First-principles data

SG4 predicts that VPd5Zn (space group P4/mmm) has a formation energy per atom of -0.24 eV atom⁻¹.
PET-OMat-S+D3(BJ) (machine-learned potential) predicts that Sb2Se2BrCl (space group Cm) has a B0 of 22 GPa.
r2SCAN+rVV10 gives Sr4SnTe5 (space group R-3m) a formation energy per atom of -1.67 eV atom⁻¹.
HSE06 hybrid DFT gives Pt3O8 (space group R-3) a volume of 10.4 Å³/atom.
PET-MAD-S 1.6 (machine-learned potential) gives BaSc2ZnSe5 (space group I4/mcm) a C44 of 31.61 GPa, a Poisson's ratio (Voigt–Reuss–Hill average) of 0.288, a vL (polycrystal) of 4.399 km s⁻¹, a transverse elastic wave velocity in the polycrystal of 2.399 km s⁻¹ and a θD^el of 279.4 K.
r2SCAN+D3(BJ) predicts that HfPtSSe3 (space group P3m1) (+3% biaxial strain in the (0001) plane) has a calculated minimum direct band gap of 1.074 eV.
MS0 gives Mg3Hg2ZnS6 (space group P3m1) a conduction-band effective mass of 0.19 m_e.
HSE06+D3(BJ) predicts that TlGaSSe (space group P63mc) (+3.6% biaxial strain in the (0001) plane, other dimensions held) has a calculated band gap of 0.48 eV.
HSE06 hybrid DFT predicts that cadmium telluride has a calculated band gap of 1.51 eV. In the lab, it shows a band gap of 1.44 eV (β, 300 K).
DFT (PBEsol) gives Cu7In (space group Fm-3m) (on the lattice of Pt7In) a calculated band gap of 0.00 eV.
SG4 predicts that SrCaSc2P2O2 (space group Pm) (remark: doubtful: the cell and its end members may not have kept one structure) has a formation energy referenced to the Pmc21 phases of SrScPO and CaScPO of 34.66 meV/atom.
LAK gives BSi2Bi (space group I-42d) (remark: doubtful: it includes the strain energy of another functional's geometry) a formation energy per atom of 0.41 eV atom⁻¹.
r2SCAN meta-GGA predicts that tetragonal platinum(II) sulfide (+1% uniaxial strain along [100]) has a lattice parameter c of 6.089 Å, a crystallographic density Dx of 10.04 g/cm^3, a mean nearest-neighbor separation of 2.323 Å, a shortest Pt–X distance (X in the first shell) of 2.321 Å, a longest Pt bond length in the first coordination shell of 2.327 Å and an average transverse strain of -0.207 %. Measurements on unstrained PtS (cooperite, P42/mmc) find a density of 10.254 g/cm³ (298 K, X-ray diffraction). Measurements on unstrained PtS (tetragonal, P42/mmc) find a = 3.48, c = 6.11 Å (X-ray diffraction).
DFT-LDA gives BaIrNiGa (space group R3m) a density of states N(E) averaged over approximately EF ± 0.2 eV of 0.729 states/eV per atom and a Fermi-surface average of vF of 2.376 10⁵ m/s.
AM05 gives Mo3Ni (space group Cmmm) a density of states N(E) averaged over approximately EF ± 0.2 eV of 0.811 states/eV per atom and a Fermi-surface average of vF of 4.621 10⁵ m/s.
SOGGA gives WCu2Ni (space group Pmmm) a B0 of 227 GPa.